Task: estimate the HSE06 on r²SCAN geometries result for a Ga atom (bonded to 4 O; 2.44 Å from the defect) at an O vacancy with one H 3.0 Å away (charge -1; as H on metal; the missing O was bonded to 2 Ga and 2 Zn; the metals nearest to the vacant site are Ga at 1.1 Å, Ga at 1.7 Å, Zn at 2.5 Å, Ga at 3.2 Å and Zn at 3.4 Å) in a-Ga-Zn-O (cation ratio Ga:Zn = 2:1) (remark: such values missed their lab check; a learned potential made the glass; metals trap two of the electrons; includes a lasting rearrangement of the glass).
Answer: ⁷¹Ga quadrupolar coupling constant C_Q 22.0 MHz